First-principles data

crystal  symmetry  system  functional  remark  emission linewidth at 0 K for electron capture by the +1 charge state [eV]  luminescence band width at 0 K for capture of a hole by the defect with charge 0 [eV]
wurtzite AlN  P63mc  Tc on Al's site, net spin 1 μB at charge +1 and 0 μB at charge 0  HSE06  such values missed their lab check  0.49  0.50